{"compound": "inverse spinel cadmium stannate", "space_group": "Imma, orthorhombic", "method": "HSE06", "lattice thermal conductivity along the a axis at 300 K from the Boltzmann transport equation with HSE06 [W/(m K)]": 8.07, "bb component of the lattice thermal conductivity tensor at 300 K (BTE with HSE06 force constants) [W/(m K)]": 10.68, "lattice thermal conductivity along the c axis at 300 K (BTE, HSE06) [W/(m K)]": 8.85, "Λ50 at 300 K (phonon BTE, HSE06) [nm]": 90.9, "Tr(κL)/3 of the isotope-pure crystal at 300 K from the phonon Boltzmann equation with HSE06 [W/(m K)]": 9.34, "fraction of the scattering of heat-carrying phonons arising from four-phonon (4ph) processes in an HSE06 Boltzmann transport calculation at 300 K [%]": 6.0}
{"compound": "Al2MoO6", "space_group": "P4_2/mnm, tetragonal", "method": "HSE06", "lattice thermal conductivity along the a axis at 300 K from the Boltzmann transport equation with HSE06 [W/(m K)]": 10.40, "bb component of the lattice thermal conductivity tensor at 300 K (BTE with HSE06 force constants) [W/(m K)]": 10.40, "lattice thermal conductivity along the c axis at 300 K (BTE, HSE06) [W/(m K)]": 8.50, "Λ50 at 300 K (phonon BTE, HSE06) [nm]": 26.3, "Tr(κL)/3 of the isotope-pure crystal at 300 K from the phonon Boltzmann equation with HSE06 [W/(m K)]": 9.92, "fraction of the scattering of heat-carrying phonons arising from four-phonon (4ph) processes in an HSE06 Boltzmann transport calculation at 300 K [%]": 7.1}
{"compound": "Bi2O6Sr", "space_group": "P-31m, trigonal", "method": "HSE06", "lattice thermal conductivity along the a axis at 300 K from the Boltzmann transport equation with HSE06 [W/(m K)]": 7.70, "bb component of the lattice thermal conductivity tensor at 300 K (BTE with HSE06 force constants) [W/(m K)]": 7.70, "lattice thermal conductivity along the c axis at 300 K (BTE, HSE06) [W/(m K)]": 3.51, "Λ50 at 300 K (phonon BTE, HSE06) [nm]": 44.3, "Tr(κL)/3 of the isotope-pure crystal at 300 K from the phonon Boltzmann equation with HSE06 [W/(m K)]": 6.31, "fraction of the scattering of heat-carrying phonons arising from four-phonon (4ph) processes in an HSE06 Boltzmann transport calculation at 300 K [%]": 5.4}
{"compound": "ordered Mg0.25Zn0.75O", "space_group": "Cm, monoclinic", "method": "HSE06", "lattice thermal conductivity along the a axis at 300 K from the Boltzmann transport equation with HSE06 [W/(m K)]": 30.72, "bb component of the lattice thermal conductivity tensor at 300 K (BTE with HSE06 force constants) [W/(m K)]": 36.49, "lattice thermal conductivity along the c axis at 300 K (BTE, HSE06) [W/(m K)]": 30.67, "Λ50 at 300 K (phonon BTE, HSE06) [nm]": 160.5, "Tr(κL)/3 of the isotope-pure crystal at 300 K from the phonon Boltzmann equation with HSE06 [W/(m K)]": 35.05, "fraction of the scattering of heat-carrying phonons arising from four-phonon (4ph) processes in an HSE06 Boltzmann transport calculation at 300 K [%]": 6.9}
{"compound": "KLa5Te8", "space_group": "I-4, tetragonal", "method": "HSE06", "lattice thermal conductivity along the a axis at 300 K from the Boltzmann transport equation with HSE06 [W/(m K)]": 0.97, "bb component of the lattice thermal conductivity tensor at 300 K (BTE with HSE06 force constants) [W/(m K)]": 0.97, "lattice thermal conductivity along the c axis at 300 K (BTE, HSE06) [W/(m K)]": 1.15, "Λ50 at 300 K (phonon BTE, HSE06) [nm]": 12.9, "Tr(κL)/3 of the isotope-pure crystal at 300 K from the phonon Boltzmann equation with HSE06 [W/(m K)]": 1.04, "fraction of the scattering of heat-carrying phonons arising from four-phonon (4ph) processes in an HSE06 Boltzmann transport calculation at 300 K [%]": 6.7}
{"compound": "perovskite lanthanum lutetium oxide", "method": "HSE06", "lattice thermal conductivity along the a axis at 300 K from the Boltzmann transport equation with HSE06 [W/(m K)]": 2.43, "bb component of the lattice thermal conductivity tensor at 300 K (BTE with HSE06 force constants) [W/(m K)]": 2.32, "lattice thermal conductivity along the c axis at 300 K (BTE, HSE06) [W/(m K)]": 2.25, "Λ50 at 300 K (phonon BTE, HSE06) [nm]": 28.3, "Tr(κL)/3 of the isotope-pure crystal at 300 K from the phonon Boltzmann equation with HSE06 [W/(m K)]": 2.34, "fraction of the scattering of heat-carrying phonons arising from four-phonon (4ph) processes in an HSE06 Boltzmann transport calculation at 300 K [%]": 22.0}
{"compound": "FeN2Sr", "space_group": "P-1, triclinic", "method": "HSE06", "remark": "without scattering by spins", "lattice thermal conductivity along the a axis at 300 K from the Boltzmann transport equation with HSE06 [W/(m K)]": 2.43, "bb component of the lattice thermal conductivity tensor at 300 K (BTE with HSE06 force constants) [W/(m K)]": 2.75, "lattice thermal conductivity along the c axis at 300 K (BTE, HSE06) [W/(m K)]": 3.13, "Tr(κL)/3 of the isotope-pure crystal at 300 K from the phonon Boltzmann equation with HSE06 [W/(m K)]": 2.72, "lattice thermal conductivity along the most conductive direction at 300 K from the Boltzmann transport equation with HSE06 [W/(m K)]": 3.20}
{"compound": "Ca4N4Ti", "space_group": "P-1, triclinic", "method": "HSE06", "lattice thermal conductivity along the a axis at 300 K from the Boltzmann transport equation with HSE06 [W/(m K)]": 4.95, "bb component of the lattice thermal conductivity tensor at 300 K (BTE with HSE06 force constants) [W/(m K)]": 4.49, "lattice thermal conductivity along the c axis at 300 K (BTE, HSE06) [W/(m K)]": 4.31, "Λ50 at 300 K (phonon BTE, HSE06) [nm]": 23.4, "Tr(κL)/3 of the isotope-pure crystal at 300 K from the phonon Boltzmann equation with HSE06 [W/(m K)]": 4.71, "fraction of the scattering of heat-carrying phonons arising from four-phonon (4ph) processes in an HSE06 Boltzmann transport calculation at 300 K [%]": 8.0}
{"compound": "Zn3WN4", "space_group": "Pmn21", "method": "HSE06", "lattice thermal conductivity along the a axis at 300 K from the Boltzmann transport equation with HSE06 [W/(m K)]": 36.26, "bb component of the lattice thermal conductivity tensor at 300 K (BTE with HSE06 force constants) [W/(m K)]": 32.81, "lattice thermal conductivity along the c axis at 300 K (BTE, HSE06) [W/(m K)]": 40.81, "Λ50 at 300 K (phonon BTE, HSE06) [nm]": 223.2, "Tr(κL)/3 of the isotope-pure crystal at 300 K from the phonon Boltzmann equation with HSE06 [W/(m K)]": 40.55, "fraction of the scattering of heat-carrying phonons arising from four-phonon (4ph) processes in an HSE06 Boltzmann transport calculation at 300 K [%]": 7.7}
{"compound": "ordered CdSn0.5Si0.5N2", "space_group": "Pmn2_1, orthorhombic", "method": "HSE06", "lattice thermal conductivity along the a axis at 300 K from the Boltzmann transport equation with HSE06 [W/(m K)]": 25.01, "bb component of the lattice thermal conductivity tensor at 300 K (BTE with HSE06 force constants) [W/(m K)]": 19.49, "lattice thermal conductivity along the c axis at 300 K (BTE, HSE06) [W/(m K)]": 23.43, "Λ50 at 300 K (phonon BTE, HSE06) [nm]": 261.2, "Tr(κL)/3 of the isotope-pure crystal at 300 K from the phonon Boltzmann equation with HSE06 [W/(m K)]": 23.96, "fraction of the scattering of heat-carrying phonons arising from four-phonon (4ph) processes in an HSE06 Boltzmann transport calculation at 300 K [%]": 4.5}
{"compound": "AgSnON", "space_group": "Pmc21", "method": "HSE06", "lattice thermal conductivity along the a axis at 300 K from the Boltzmann transport equation with HSE06 [W/(m K)]": 8.69, "bb component of the lattice thermal conductivity tensor at 300 K (BTE with HSE06 force constants) [W/(m K)]": 4.88, "lattice thermal conductivity along the c axis at 300 K (BTE, HSE06) [W/(m K)]": 8.15, "Λ50 at 300 K (phonon BTE, HSE06) [nm]": 26.4, "Tr(κL)/3 of the isotope-pure crystal at 300 K from the phonon Boltzmann equation with HSE06 [W/(m K)]": 7.34, "fraction of the scattering of heat-carrying phonons arising from four-phonon (4ph) processes in an HSE06 Boltzmann transport calculation at 300 K [%]": 23.4}
{"compound": "CsCuHfTe3", "space_group": "P2_1/m, monoclinic", "method": "HSE06", "lattice thermal conductivity along the a axis at 300 K from the Boltzmann transport equation with HSE06 [W/(m K)]": 0.38, "bb component of the lattice thermal conductivity tensor at 300 K (BTE with HSE06 force constants) [W/(m K)]": 1.16, "lattice thermal conductivity along the c axis at 300 K (BTE, HSE06) [W/(m K)]": 0.41, "Λ50 at 300 K (phonon BTE, HSE06) [nm]": 10.0, "Tr(κL)/3 of the isotope-pure crystal at 300 K from the phonon Boltzmann equation with HSE06 [W/(m K)]": 0.70, "fraction of the scattering of heat-carrying phonons arising from four-phonon (4ph) processes in an HSE06 Boltzmann transport calculation at 300 K [%]": 18.4}
{"compound": "BiMg2InN4", "space_group": "Pmn21", "method": "HSE06", "lattice thermal conductivity along the a axis at 300 K from the Boltzmann transport equation with HSE06 [W/(m K)]": 58.68, "bb component of the lattice thermal conductivity tensor at 300 K (BTE with HSE06 force constants) [W/(m K)]": 34.71, "lattice thermal conductivity along the c axis at 300 K (BTE, HSE06) [W/(m K)]": 41.41, "Λ50 at 300 K (phonon BTE, HSE06) [nm]": 304.9, "Tr(κL)/3 of the isotope-pure crystal at 300 K from the phonon Boltzmann equation with HSE06 [W/(m K)]": 45.84, "HSE06 four-phonon scattering fraction for heat-carrying modes at 300 K [%]": 3.94}
{"compound": "ordered CuAlSe1.5S0.5", "space_group": "C2, monoclinic", "method": "HSE06", "lattice thermal conductivity along the a axis at 300 K from the Boltzmann transport equation with HSE06 [W/(m K)]": 5.49, "bb component of the lattice thermal conductivity tensor at 300 K (BTE with HSE06 force constants) [W/(m K)]": 5.45, "lattice thermal conductivity along the c axis at 300 K (BTE, HSE06) [W/(m K)]": 5.35, "Λ50 at 300 K (phonon BTE, HSE06) [nm]": 145.7, "Tr(κL)/3 of the isotope-pure crystal at 300 K from the phonon Boltzmann equation with HSE06 [W/(m K)]": 5.53, "fraction of the scattering of heat-carrying phonons arising from four-phonon (4ph) processes in an HSE06 Boltzmann transport calculation at 300 K [%]": 14.0}
{"compound": "Ga4GeSb2Te", "space_group": "I-42m, tetragonal", "method": "HSE06", "lattice thermal conductivity along the a axis at 300 K from the Boltzmann transport equation with HSE06 [W/(m K)]": 13.48, "bb component of the lattice thermal conductivity tensor at 300 K (BTE with HSE06 force constants) [W/(m K)]": 13.48, "lattice thermal conductivity along the c axis at 300 K (BTE, HSE06) [W/(m K)]": 12.01, "Λ50 at 300 K (phonon BTE, HSE06) [nm]": 127.1, "Tr(κL)/3 of the isotope-pure crystal at 300 K from the phonon Boltzmann equation with HSE06 [W/(m K)]": 13.28, "fraction of the scattering of heat-carrying phonons arising from four-phonon (4ph) processes in an HSE06 Boltzmann transport calculation at 300 K [%]": 10.4}
{"compound": "La2SnTe", "space_group": "C2/c", "method": "HSE06", "remark": "without scattering by electrons; metallic, and in good metals electrons carry most of the heat; the lattice part leaves out scattering by electrons, so may be too high", "lattice thermal conductivity along the a axis at 300 K from the Boltzmann transport equation with HSE06 [W/(m K)]": 13.87, "bb component of the lattice thermal conductivity tensor at 300 K (BTE with HSE06 force constants) [W/(m K)]": 12.14, "lattice thermal conductivity along the c axis at 300 K (BTE, HSE06) [W/(m K)]": 13.94, "Tr(κL)/3 of the isotope-pure crystal at 300 K from the phonon Boltzmann equation with HSE06 [W/(m K)]": 13.69, "lattice thermal conductivity along the most conductive direction at 300 K from the Boltzmann transport equation with HSE06 [W/(m K)]": 14.04}
{"compound": "CuZn2InSe4", "space_group": "I-42m", "method": "HSE06", "lattice thermal conductivity along the a axis at 300 K from the Boltzmann transport equation with HSE06 [W/(m K)]": 7.75, "bb component of the lattice thermal conductivity tensor at 300 K (BTE with HSE06 force constants) [W/(m K)]": 7.75, "lattice thermal conductivity along the c axis at 300 K (BTE, HSE06) [W/(m K)]": 8.05, "Λ50 at 300 K (phonon BTE, HSE06) [nm]": 116.3, "Tr(κL)/3 of the isotope-pure crystal at 300 K from the phonon Boltzmann equation with HSE06 [W/(m K)]": 7.95, "fraction of the scattering of heat-carrying phonons arising from four-phonon (4ph) processes in an HSE06 Boltzmann transport calculation at 300 K [%]": 14.2}
{"compound": "KMgP", "space_group": "P4/nmm, tetragonal", "method": "HSE06", "lattice thermal conductivity along the a axis at 300 K from the Boltzmann transport equation with HSE06 [W/(m K)]": 5.61, "bb component of the lattice thermal conductivity tensor at 300 K (BTE with HSE06 force constants) [W/(m K)]": 5.61, "lattice thermal conductivity along the c axis at 300 K (BTE, HSE06) [W/(m K)]": 2.05, "Λ50 at 300 K (phonon BTE, HSE06) [nm]": 19.5, "Tr(κL)/3 of the isotope-pure crystal at 300 K from the phonon Boltzmann equation with HSE06 [W/(m K)]": 4.49, "fraction of the scattering of heat-carrying phonons arising from four-phonon (4ph) processes in an HSE06 Boltzmann transport calculation at 300 K [%]": 9.4}
{"compound": "GeSe4Zn2", "space_group": "I-42m, tetragonal", "method": "HSE06", "lattice thermal conductivity along the a axis at 300 K from the Boltzmann transport equation with HSE06 [W/(m K)]": 5.44, "bb component of the lattice thermal conductivity tensor at 300 K (BTE with HSE06 force constants) [W/(m K)]": 5.44, "lattice thermal conductivity along the c axis at 300 K (BTE, HSE06) [W/(m K)]": 9.03, "Λ50 at 300 K (phonon BTE, HSE06) [nm]": 87.5, "Tr(κL)/3 of the isotope-pure crystal at 300 K from the phonon Boltzmann equation with HSE06 [W/(m K)]": 6.82, "fraction of the scattering of heat-carrying phonons arising from four-phonon (4ph) processes in an HSE06 Boltzmann transport calculation at 300 K [%]": 9.5}
{"compound": "dolomite-type barium titanium borate", "space_group": "R-3, rhombohedral", "method": "HSE06", "lattice thermal conductivity along the a axis at 300 K from the Boltzmann transport equation with HSE06 [W/(m K)]": 4.20, "bb component of the lattice thermal conductivity tensor at 300 K (BTE with HSE06 force constants) [W/(m K)]": 4.20, "lattice thermal conductivity along the c axis at 300 K (BTE, HSE06) [W/(m K)]": 1.30, "Λ50 at 300 K (phonon BTE, HSE06) [nm]": 3.1, "Tr(κL)/3 of the isotope-pure crystal at 300 K from the phonon Boltzmann equation with HSE06 [W/(m K)]": 3.27, "fraction of the scattering of heat-carrying phonons arising from four-phonon (4ph) processes in an HSE06 Boltzmann transport calculation at 300 K [%]": 19.2}
{"compound": "AgMg2AlTe4", "space_group": "I-42m", "method": "HSE06", "lattice thermal conductivity along the a axis at 300 K from the Boltzmann transport equation with HSE06 [W/(m K)]": 2.96, "bb component of the lattice thermal conductivity tensor at 300 K (BTE with HSE06 force constants) [W/(m K)]": 2.96, "lattice thermal conductivity along the c axis at 300 K (BTE, HSE06) [W/(m K)]": 3.13, "Λ50 at 300 K (phonon BTE, HSE06) [nm]": 105.8, "Tr(κL)/3 of the isotope-pure crystal at 300 K from the phonon Boltzmann equation with HSE06 [W/(m K)]": 3.05, "fraction of the scattering of heat-carrying phonons arising from four-phonon (4ph) processes in an HSE06 Boltzmann transport calculation at 300 K [%]": 21.9}
{"compound": "chalcopyrite zinc germanium phosphide", "method": "HSE06", "lattice thermal conductivity along the a axis at 300 K from the Boltzmann transport equation with HSE06 [W/(m K)]": 40.05, "bb component of the lattice thermal conductivity tensor at 300 K (BTE with HSE06 force constants) [W/(m K)]": 40.05, "lattice thermal conductivity along the c axis at 300 K (BTE, HSE06) [W/(m K)]": 42.04, "Λ50 at 300 K (phonon BTE, HSE06) [nm]": 518.7, "Tr(κL)/3 of the isotope-pure crystal at 300 K from the phonon Boltzmann equation with HSE06 [W/(m K)]": 43.78, "fraction of the scattering of heat-carrying phonons arising from four-phonon (4ph) processes in an HSE06 Boltzmann transport calculation at 300 K [%]": 8.6, "experiment": "thermal conductivity = 35 W/(m K) (single crystal, in the basal plane), thermal conductivity = 36 W/(m K) (chalcopyrite, single crystal, along c)"}
{"compound": "ordered CdSn0.5Ge0.5P2", "space_group": "I-4, tetragonal", "method": "HSE06", "lattice thermal conductivity along the a axis at 300 K from the Boltzmann transport equation with HSE06 [W/(m K)]": 15.85, "bb component of the lattice thermal conductivity tensor at 300 K (BTE with HSE06 force constants) [W/(m K)]": 15.85, "lattice thermal conductivity along the c axis at 300 K (BTE, HSE06) [W/(m K)]": 14.91, "Λ50 at 300 K (phonon BTE, HSE06) [nm]": 376.9, "Tr(κL)/3 of the isotope-pure crystal at 300 K from the phonon Boltzmann equation with HSE06 [W/(m K)]": 16.26, "fraction of the scattering of heat-carrying phonons arising from four-phonon (4ph) processes in an HSE06 Boltzmann transport calculation at 300 K [%]": 13.0}
{"compound": "AgHg2InS4", "space_group": "Cm", "method": "HSE06", "lattice thermal conductivity along the a axis at 300 K from the Boltzmann transport equation with HSE06 [W/(m K)]": 0.54, "bb component of the lattice thermal conductivity tensor at 300 K (BTE with HSE06 force constants) [W/(m K)]": 0.83, "lattice thermal conductivity along the c axis at 300 K (BTE, HSE06) [W/(m K)]": 0.46, "Λ50 at 300 K (phonon BTE, HSE06) [nm]": 6.1, "Tr(κL)/3 of the isotope-pure crystal at 300 K from the phonon Boltzmann equation with HSE06 [W/(m K)]": 0.62, "fraction of the scattering of heat-carrying phonons arising from four-phonon (4ph) processes in an HSE06 Boltzmann transport calculation at 300 K [%]": 32.0}
{"compound": "CaFe3O5", "space_group": "Cmcm, orthorhombic", "method": "HSE06", "remark": "without scattering by spins", "lattice thermal conductivity along the a axis at 300 K from the Boltzmann transport equation with HSE06 [W/(m K)]": 6.70, "bb component of the lattice thermal conductivity tensor at 300 K (BTE with HSE06 force constants) [W/(m K)]": 4.33, "lattice thermal conductivity along the c axis at 300 K (BTE, HSE06) [W/(m K)]": 3.72, "Tr(κL)/3 of the isotope-pure crystal at 300 K from the phonon Boltzmann equation with HSE06 [W/(m K)]": 4.93, "lattice thermal conductivity along the most conductive direction at 300 K from the Boltzmann transport equation with HSE06 [W/(m K)]": 6.70}
{"compound": "Cs2SnTe4Zn", "space_group": "I-42m, tetragonal", "method": "HSE06", "lattice thermal conductivity along the a axis at 300 K from the Boltzmann transport equation with HSE06 [W/(m K)]": 0.38, "bb component of the lattice thermal conductivity tensor at 300 K (BTE with HSE06 force constants) [W/(m K)]": 0.38, "lattice thermal conductivity along the c axis at 300 K (BTE, HSE06) [W/(m K)]": 1.50, "Λ50 at 300 K (phonon BTE, HSE06) [nm]": 7.2, "Tr(κL)/3 of the isotope-pure crystal at 300 K from the phonon Boltzmann equation with HSE06 [W/(m K)]": 0.76, "fraction of the scattering of heat-carrying phonons arising from four-phonon (4ph) processes in an HSE06 Boltzmann transport calculation at 300 K [%]": 16.5}
{"compound": "Hf(CN2)2", "space_group": "Pbcn", "method": "HSE06", "lattice thermal conductivity along the a axis at 300 K from the Boltzmann transport equation with HSE06 [W/(m K)]": 2.88, "bb component of the lattice thermal conductivity tensor at 300 K (BTE with HSE06 force constants) [W/(m K)]": 1.74, "lattice thermal conductivity along the c axis at 300 K (BTE, HSE06) [W/(m K)]": 1.91, "Λ50 at 300 K (phonon BTE, HSE06) [nm]": 16.9, "Tr(κL)/3 of the isotope-pure crystal at 300 K from the phonon Boltzmann equation with HSE06 [W/(m K)]": 2.19, "fraction of the scattering of heat-carrying phonons arising from four-phonon (4ph) processes in an HSE06 Boltzmann transport calculation at 300 K [%]": 32.3}
{"compound": "AgCuAl2Se4", "space_group": "I-42m", "method": "HSE06", "lattice thermal conductivity along the a axis at 300 K from the Boltzmann transport equation with HSE06 [W/(m K)]": 3.01, "bb component of the lattice thermal conductivity tensor at 300 K (BTE with HSE06 force constants) [W/(m K)]": 3.01, "lattice thermal conductivity along the c axis at 300 K (BTE, HSE06) [W/(m K)]": 2.21, "Λ50 at 300 K (phonon BTE, HSE06) [nm]": 50.4, "Tr(κL)/3 of the isotope-pure crystal at 300 K from the phonon Boltzmann equation with HSE06 [W/(m K)]": 2.76, "fraction of the scattering of heat-carrying phonons arising from four-phonon (4ph) processes in an HSE06 Boltzmann transport calculation at 300 K [%]": 20.3}
{"compound": "AgHf2N", "space_group": "Cmcm, orthorhombic", "method": "HSE06", "remark": "without scattering by electrons; metallic, and in good metals electrons carry most of the heat; the lattice part leaves out scattering by electrons, so may be too high", "lattice thermal conductivity along the a axis at 300 K from the Boltzmann transport equation with HSE06 [W/(m K)]": 12.03, "bb component of the lattice thermal conductivity tensor at 300 K (BTE with HSE06 force constants) [W/(m K)]": 3.90, "lattice thermal conductivity along the c axis at 300 K (BTE, HSE06) [W/(m K)]": 9.57, "Tr(κL)/3 of the isotope-pure crystal at 300 K from the phonon Boltzmann equation with HSE06 [W/(m K)]": 8.69, "lattice thermal conductivity along the most conductive direction at 300 K from the Boltzmann transport equation with HSE06 [W/(m K)]": 12.03}
{"compound": "Cu3InO6", "space_group": "Cmmm", "method": "HSE06", "remark": "without scattering by spins, k-mesh untested", "lattice thermal conductivity along the a axis at 300 K from the Boltzmann transport equation with HSE06 [W/(m K)]": 13.08, "bb component of the lattice thermal conductivity tensor at 300 K (BTE with HSE06 force constants) [W/(m K)]": 11.49, "lattice thermal conductivity along the c axis at 300 K (BTE, HSE06) [W/(m K)]": 14.15, "Tr(κL)/3 of the isotope-pure crystal at 300 K from the phonon Boltzmann equation with HSE06 [W/(m K)]": 12.99, "lattice thermal conductivity along the most conductive direction at 300 K from the Boltzmann transport equation with HSE06 [W/(m K)]": 14.15}
{"compound": "brownmillerite dicalcium aluminate", "method": "HSE06", "lattice thermal conductivity along the a axis at 300 K from the Boltzmann transport equation with HSE06 [W/(m K)]": 4.26, "bb component of the lattice thermal conductivity tensor at 300 K (BTE with HSE06 force constants) [W/(m K)]": 4.89, "lattice thermal conductivity along the c axis at 300 K (BTE, HSE06) [W/(m K)]": 5.62, "Λ50 at 300 K (phonon BTE, HSE06) [nm]": 27.4, "Tr(κL)/3 of the isotope-pure crystal at 300 K from the phonon Boltzmann equation with HSE06 [W/(m K)]": 4.93, "fraction of the scattering of heat-carrying phonons arising from four-phonon (4ph) processes in an HSE06 Boltzmann transport calculation at 300 K [%]": 14.6}
{"compound": "α-Ga4GeO8", "method": "HSE06", "lattice thermal conductivity along the a axis at 300 K from the Boltzmann transport equation with HSE06 [W/(m K)]": 9.32, "bb component of the lattice thermal conductivity tensor at 300 K (BTE with HSE06 force constants) [W/(m K)]": 22.15, "lattice thermal conductivity along the c axis at 300 K (BTE, HSE06) [W/(m K)]": 12.64, "Λ50 at 300 K (phonon BTE, HSE06) [nm]": 56.6, "Tr(κL)/3 of the isotope-pure crystal at 300 K from the phonon Boltzmann equation with HSE06 [W/(m K)]": 15.10, "fraction of the scattering of heat-carrying phonons arising from four-phonon (4ph) processes in an HSE06 Boltzmann transport calculation at 300 K [%]": 4.5}